HSE06 run on tetragonal Zn2SnS4 [I-42m] finished: formation enthalpy = -0.71 eV atom⁻¹
PBEsol run on rhombohedral Pr4N3 [R-3m], (0001)-oriented surface finished: surface energy per unit area = 0.76 J/m2